bare Ru(0001), reaction Hf(NMe2)4 → C8H23HfN4* + H* (by C-H scission; Hf(NMe2)4 = tetrakis(dimethylamido)hafnium), 1.01 nm² cell, gas at 10 Pa | transition-state theory on optB88-vdW//r2SCAN+rVV10 (remark: r2SCAN+rVV10 missed its lab check on sticking probabilities; crowded by its periodic images) | k_B T² d ln k/dT for the reaction from the adsorbed state at 250 °C 0.38 eV | log10 of the rate constant from the adsorbed state in s⁻¹ at 250 °C 9.5 | log10 of the rate constant of the reverse reaction in s⁻¹ at 250 °C 5.0 | lg of the reactive collision probability at the surface at 250 °C 0.0
amorphous InGaZnO4 of low density (4.75 g/cm³), In atom (bonded to 5 O; 2.63 Å from the defect) at interstitial H (charge -1; as H on metal; nearest metals Ga at 1.6 Å, In at 2.6 Å, Zn at 2.7 Å, In at 3.4 Å and Ga at 3.6 Å) | LAK on r2SCAN geometries (remark: such values missed their lab check, which had only other elements; a learned potential made the glass; usually not the lowest form at this charge) | ¹¹⁵In C_Q -207 MHz